Simulation summary

Compound, Space group, System, Method, Remark, Formation enthalpy [eV]
Pb8Se3Te5, Pmm2, "neutral Te-site vacancy (site 2 of 3), supercell size: 32 atoms, reference: pure elements", LDA, doubtful: it includes the strain energy of another functional's geometry, 2.3
AlGa2N2P, P63mc, "neutral N-site vacancy (next to 1 Al and 3 Ga), supercell size: 36 atoms, reference: pure elements", r²SCAN+D4, -, 4.2
Sn3TaS8, P-3m1, "neutral S-site vacancy (site 1 of 4), supercell size: 36 atoms, reference: pure elements", r²SCAN+D3(BJ), -, 2.9
Sc2S3, C2/c, "neutral interstitial O, 30-site supercell, μ_Sc at the Sc-rich limit", r²SCAN, -, -0.9
ZnCs2Si, Cmcm, "neutral Cs-site vacancy, supercell size: 32 atoms, reference: pure elements", PBEsol, -, 0.9
GaNi3Ca2Ge4, P-4m2, "neutral Ni-site vacancy (4-fold site), supercell size: 30 atoms, reference: pure elements", PBEsol, -, 0.8
Au3Ba2Si, Pmm2, "neutral Si antisite on the Au site (next to 3 Au), supercell size: 24 atoms, reference: pure elements", HSE06, doubtful: it includes the strain energy of another functional's geometry, 0.3
ZnHgCdS3, Pmm2, "neutral interstitial H, supercell size: 24 atoms, reference: pure elements", PBEsol, -, 1.4
Bi4Ag3YBa2, P-4m2, "neutral Bi antisite on the Ag site (4-fold site), supercell size: 30 atoms, reference: pure elements", rev-vdW-DF2, doubtful: it includes the strain energy of another functional's geometry, -0.1
NbCo2Cu, Fm-3m, "neutral Co vacancy, 32-atom cell, from the pure elements", r²SCAN+rVV10, -, 1.0
PtMg11Sr, P-1, "neutral Pt antisite on the Mg site (next to 8 Mg and 2 Pt), supercell size: 26 atoms, reference: pure elements", r²SCAN, -, -1.7
CuNb2Ti, P4mm, "neutral interstitial H, supercell size: 32 atoms, reference: pure elements", PBEsol, -, -0.5
WSTe, -, "neutral S-on-W antisite (6-fold site) in a sheet, 36-atom cell, from the pure elements", PBEsol, -, 4.5
Al3Co2Ti, P4/mmm, "neutral Co-site vacancy, supercell size: 24 atoms, reference: pure elements", r²SCAN, -, 1.2
Ag3Pd12V, P4/mmm, "neutral Ag-site vacancy (site 2 of 2), supercell size: 32 atoms, reference: pure elements", WC, doubtful: it includes the strain energy of another functional's geometry, 1.8
RbAlS2, C2, "neutral Rb vacancy, 32-atom cell, from the pure elements", MS-B86bl, doubtful: it includes the strain energy of another functional's geometry, 3.7